DFT results

formula & space group & system & functional & result \\
\hline
Mn31CrN32 & I4/mmm & - & r²SCAN & B$_{0}$ 206 GPa \\
NiMoWP$_{3}$ & #12 & - & r²SCAN & B$_{0}$ 208 GPa \\
Au$_{2}$Sr$_{5}$O$_{8}$ & #139 & - & r²SCAN+rVV10 & ΔH$_{f}$ -2.26 eV per atom \\
GaSmCa & #62 & (210) face & RPBE & DFT (RPBE) adsorption energy for N* -1.79 eV \\
Sn$_{2}$Au$_{3}$Ca & #62 & (102) face & r²SCAN & surface energy per unit area 0.64 J/m² \\
KSi$_{2}$P$_{3}$ & #15 & - & r²SCAN & net magnetic moment μ 0.00 μB per atom \\
WO$_{2}$F$_{2}$ (tungsten difluoride dioxide) & #26 & - & r²SCAN+D4 & ΔH$_{f}$ -2.59 eV per atom \\
CuAg$_{2}$AsSe$_{4}$ & #121 & neutral Ag monovacancy (V$_{\mathrm{Ag}}$) & r²SCAN+rVV10 & M$_{tot}$(with vacancy) − M$_{tot}$(pristine) 0.00 μ_B \\
AlGa$_{7}$As$_{8}$ & #216 & - & r²SCAN+rVV10 & ΔH$_{f}$ -0.46 eV per atom \\
MgBi$_{2}$O$_{5}$ & #61 & (021) face & r²SCAN & surface energy per unit area 0.83 J/m² \\
Cu$_{2}$RhTi & #139 & (112) face & r²SCAN+rVV10 & electron work function 4.85 eV \\
Fe$_{2}$ZrSi$_{2}$ & #139 & - & r²SCAN & ΔH$_{f}$ -0.56 eV per atom \\
TiZr$_{3}$N$_{4}$ & #221 & neutral N monovacancy (V$_{\mathrm{N}}$), N-rich & r²SCAN & formation energy E$_{f}$ 3.28 eV \\
Mo$_{2}$CrLiO$_{8}$ & #2 & (001) face & r²SCAN+U & surface energy per unit area 0.49 J/m² \\
Ta$_{12}$Ca$_{7}$BaO$_{38}$ & #146 & - & r²SCAN & calculated band gap with SOC 3.27 eV \\
thallium magnesium fluoride fluoroperovskite & - & (100) face & DD-RSH-CAM, as a correction to r²SCAN+rVV10 & depth of the valence band maximum below the vacuum level from DD-RSH-CAM 7.21 eV; electron affinity (EA) from the DD-RSH-CAM hybrid functional 0.60 eV \\